First-principles data

According to PET-MAD-S 1.6+D3(BJ) (machine-learned potential), ZrSn2PtSe8 (P2/m) has a bulk modulus of 34 GPa.